Computed values

With B3LYP-D4/C-PCM with 12 explicit outer waters, we obtain for Hf(C6H4O2)(OH)3(H2O)⁻ (aq) (octahedral, singlet, ligand bound by 2 phenolic O; ligand, in any protonation state: catecholate) a mean bond length from Hf to the ligand's phenolic O of 2.164 Å, a mean Hf–OH bond distance of 2.043 Å, a Hf–water bond distance (avg.) of 2.342 Å, a number of H-bonds donated by the solute to the outer waters of 5 and a no. of H-bonds accepted from outer H₂O of 9.